formula & case & method & remark & ¹⁷O quadrupole coupling constant (C_Q) [MHz] \\
\hline
amorphous In-Ga-Zn oxide (In:Ga:Zn = 4:1:1) & O atom (bonded to 3 In and 1 Ga; 3.75 Å from the defect) at an O vacancy with one H 3.6 Å away (charge -1; as H on metal; the missing O was bonded to 2 In, 1 Ga and 1 Zn; the metals nearest to the vacant site are Zn at 1.8 Å, In at 1.8 Å, Zn at 2.5 Å, In at 2.7 Å and In at 3.5 Å) & HSE06 on r2SCAN geometries & such values missed their lab check; a learned potential made the glass; it may ionize in a larger cell; metals trap two of the electrons, and in HSE06 such forms are almost never as stable as charge +1 & -3.56 \\